Computed values

Compound & Theory & Remark & Effective work function of the metal on the dielectric [eV] \\
\hline
W$_3$Os deposited on a-Al$_2$O$_3$ & r²SCAN & a learned potential made the glass; this method failed a lab check: effective work function on HfO₂ & 4.17 \\